Calculated properties

Task: estimate the r²SCAN result for Sr2RhRuO8 in P1.
Answer: elastic stiffness constant C24 -0.3 GPa, elastic stiffness constant C25 -0.5 GPa, elastic stiffness constant C26 7.9 GPa, elastic stiffness constant C34 -0.3 GPa, elastic stiffness constant C35 -8.5 GPa and elastic stiffness constant C36 -6.9 GPa

Task: estimate the r²SCAN result for BaFeN3 in C2/m.
Answer: elastic stiffness constant C11 90.7 GPa, elastic stiffness constant C12 29.6 GPa, elastic stiffness constant C13 28.5 GPa, elastic stiffness constant C22 43.8 GPa, elastic stiffness constant C23 41.0 GPa and elastic stiffness constant C33 134 GPa